According to DFT (PBEsol), Sr2ZrPbO6 [C2/m] has a volume of 14.2 Å^3/atom.
At the r2SCAN meta-GGA level, VTiAs2 [Pmc21] shows a formation energy from the elements of -0.76 eV atom⁻¹.
According to HSE06 hybrid DFT, HfTi2Si3 [C2] has a theoretical Eg of 0.00 eV.
At the r2SCAN meta-GGA level, HfTiNbGe [P4mm] shows a calculated density of 9.200 g/cc, a mean NN distance of 2.822 Å, an a-axis length of 3.427 Å, a cell parameter along the c axis of 6.024 Å and an average distance from the Ge site to its 14 nearest neighbors of 3.026 Å.
At the PET-OMAD-S (machine-learned potential) level, In5Sb3S3 [Pmm2] shows a formation energy from the elements of -0.23 eV atom⁻¹.
At the SevenNet-l3i5 (machine-learned potential) level, In2GaAlN4 [Imm2] (under biaxial strain of -1% in the (001) plane) shows a volume of 13.5 Å^3/atom.
At the evGW0@r2SCAN level, Y3TaO7 [Cmcm] ([001], [100] shear strain component = +4.5%) shows a theoretical smallest valence-to-conduction band gap at the same k-point of 5.881 eV.
At the r2SCAN meta-GGA level, HfCrPd6 [P4/mmm] shows a volume of 15.4 Å^3/atom.
At the mBJ level, CsKI2O6 [Pm] shows a threshold energy for strong absorption (10 per micrometer) of 4.573 eV, a power reflection coefficient at 589 nm of 7.899 %, a refractive index at 589 nm of 1.782, a 589 nm extinction coefficient of 0.000, a refractive index at 193 nm of 1.731 and a 193 nm extinction coefficient of 0.572.
At the SevenNet-0 (machine-learned potential) level, BaAu2SnSeO3 [P1] shows a volume of 22.2 Å^3/atom.
According to evGW0@r2SCAN, Sr2OTe [P4/nmm] has a theoretical Eg of 3.49 eV.
According to DFT (PBEsol), RbKH2I4 [I422] (I422 ordering, 33% unlike pairs) has a formation energy from the elements of -0.92 eV atom⁻¹.
According to DFT (PBEsol), AlB4NP4 [R3m] (at 10 GPa) has a volume of 10.9 Å^3/atom.
At the PET-OMAD-S (machine-learned potential) level, Sc5In2N7 [C2/m] (C2/m ordering, 33% unlike pairs) shows a volume of 11.6 Å^3/atom.
At the rMGGAC level, Cs3Li3As2 [R-3m] shows a conduction-band effective mass of 0.27 mₑ.
At the DFT (PBEsol) level, WRu2Ni3Al4 [P4mm] shows a volume of 12.6 Å^3/atom.